First-principles data

Compound	Symmetry	Case	Theory	Calculated lowest direct bandgap [eV]
Pb$_3$SnF$_4$Br$_4$	No. 8	+0.8% [010] uniaxial strain	HSE06	3.325